First-principles data

DFT (r2SCAN) gives Zr$_4$RuIr$_3$ (I4/mmm) an absorption of a small sphere in water (400 to 700 nm) of 14 μm²/μm³ and an absorption of a small sphere in water (700 to 1350 nm) of 5.5 μm²/μm³. DFT (r2SCAN) predicts that IrPtGe2 (P21/m) has an absorption of a small sphere in water (400 to 700 nm) of 9.8 μm²/μm³ and an absorption of a small sphere in water (700 to 1350 nm) of 3.6 μm²/μm³. DFT (r2SCAN) predicts that LaPtPO (P4/nmm) has an absorption of a small sphere in water (400 to 700 nm) of 10 μm²/μm³ and an absorption of a small sphere in water (700 to 1350 nm) of 17 μm²/μm³. DFT (r2SCAN) predicts that YMg$_2$P$_2$ (P$\bar{3}$m1) has an absorption of a small sphere in water (400 to 700 nm) of 7.3 μm²/μm³ and an absorption of a small sphere in water (700 to 1350 nm) of 19 μm²/μm³. DFT (r2SCAN) predicts that Sc2Nb3Si3 (Amm2) has an absorption of a small sphere in water (400 to 700 nm) of 14 μm²/μm³ and an absorption of a small sphere in water (700 to 1350 nm) of 4.3 μm²/μm³. DFT (r2SCAN) predicts that CaMgAu$_4$Zn$_2$ (R$\bar{3}$m) has an absorption of a small sphere in water (400 to 700 nm) of 21 μm²/μm³ and an absorption of a small sphere in water (700 to 1350 nm) of 2.3 μm²/μm³. DFT (r2SCAN) gives Na$_2$Ag$_3$Cd (R$\bar{3}$m) an absorption of a small sphere in water (400 to 700 nm) of 28 μm²/μm³ and an absorption of a small sphere in water (700 to 1350 nm) of 2.1 μm²/μm³. DFT (r2SCAN) predicts that LaScIn2 (Fm-3m) has an absorption of a small sphere in water (400 to 700 nm) of 16 μm²/μm³ and an absorption of a small sphere in water (700 to 1350 nm) of 4.1 μm²/μm³. DFT (r2SCAN) gives Zr$_4$AlGeC$_2$ (P$\bar{6}$m2) an absorption of a small sphere in water (400 to 700 nm) of 15 μm²/μm³ and an absorption of a small sphere in water (700 to 1350 nm) of 5.7 μm²/μm³. DFT (r2SCAN) gives Ta$_5$Ru$_6$Ga (Immm) an absorption of a small sphere in water (400 to 700 nm) of 8.4 μm²/μm³ and an absorption of a small sphere in water (700 to 1350 nm) of 4.3 μm²/μm³. DFT (r2SCAN) gives CaIrZn4 (Pmma) an absorption of a small sphere in water (400 to 700 nm) of 24 μm²/μm³ and an absorption of a small sphere in water (700 to 1350 nm) of 4.5 μm²/μm³. DFT (r2SCAN) predicts that Sc$_3$Pd$_4$Ag (R$\bar{3}$m) has an absorption of a small sphere in water (400 to 700 nm) of 24 μm²/μm³ and an absorption of a small sphere in water (700 to 1350 nm) of 7.2 μm²/μm³. DFT (r2SCAN) gives Zr$_{10}$In$_3$Sb$_3$ (P$\bar{6}$2m) an absorption of a small sphere in water (400 to 700 nm) of 17 μm²/μm³ and an absorption of a small sphere in water (700 to 1350 nm) of 4.6 μm²/μm³. DFT (r2SCAN) gives Ti3Zn2Al4 (C2/m) an absorption of a small sphere in water (400 to 700 nm) of 13 μm²/μm³ and an absorption of a small sphere in water (700 to 1350 nm) of 6.3 μm²/μm³. r2SCAN+rVV10 predicts that Y3Te2S (C2/m) has an absorption of a small sphere in water (400 to 700 nm) of 27 μm²/μm³ and an absorption of a small sphere in water (700 to 1350 nm) of 8.3 μm²/μm³. DFT (r2SCAN) gives Ti$_2$Rh$_9$Pd (P4/mmm) an absorption of a small sphere in water (400 to 700 nm) of 7.9 μm²/μm³ and an absorption of a small sphere in water (700 to 1350 nm) of 2.5 μm²/μm³.